Calculated properties

compound	symmetry	system	method	remark	result
amorphous InGaZnO4	-	O atom (of those within 4 Å) whose 1s level changes most at an O vacancy (charge +2)	HSE06 ΔSCF on r²SCAN geometries	not checked against measurements; a learned potential made the glass; without the cell's charged background, about 0.2 eV higher per unit of positive charge; some sites include a lasting rearrangement of the glass	chemical shift of the O 1s binding energy with respect to its average in the defect-free film, averaged over the 6 O atoms bound to 3 In and 1 Ga 0.24 eV; chemical shift of the O 1s binding energy with respect to its average in the defect-free film, averaged over the 4 O atoms bound to 3 In and 1 Zn 0.23 eV; chemical shift of the O 1s binding energy with respect to its average in the defect-free film, averaged over the 6 O atoms bound to 1 In and 2 Ga 0.58 eV; mean shift in O 1s core-electron binding energy (ΔCEBE) across the 6 sites whose first coordination shell is 1 In, 1 Ga and 1 Zn, measured from the O average in the defect-free film 0.34 eV; mean shift in O 1s core-electron binding energy (ΔCEBE) across the 9 sites whose first coordination shell is 1 In, 1 Ga and 2 Zn, measured from the O average in the defect-free film 0.65 eV; chemical shift of the O 1s binding energy with respect to its average in the defect-free film, averaged over the 3 O atoms bound to 1 In and 2 Zn -0.14 eV
alpha-quartz SiO2	P3221	As on Si's site next to C on Si's site, charge +1, atom: O with 1 As at 1.62 Å, 1.6 Å from the defect	HSE06 ΔSCF on r²SCAN geometries	such values missed their lab check	ΔBE(O 1s) vs. defect-free bulk -0.62 eV